Calculated properties

GLLB-SC gives PtHf3S8 [P2/m, monoclinic] a hole effective mass mh* harmonically averaged over directions of 0.602 m₀.

RPBE gives NbCu3Se3S [R3m, rhombohedral] ((11-20)-plane biaxial strain: +2%) a hole effective mass mh* harmonically averaged over directions of 0.672 m₀.

DFT-LDA gives AlGaO3 [R-3, rhombohedral] (ε_[0001] = +1.2%, uniaxial) a hole effective mass mh* harmonically averaged over directions of 1.587 m₀.

r²SCAN gives SnTiPb2O6 [P4mm, tetragonal] a hole effective mass mh* harmonically averaged over directions of 0.684 m₀.